Simulation summary

Q: What does DFT (PBEsol) give for PdCoTi4 (space group P4/mmm)?
A: The calculated E_gap is 0.0 eV.

Task: estimate the AM05 result for AlYMg2 (space group Fm-3m).
Answer: calculated E_gap 0.0 eV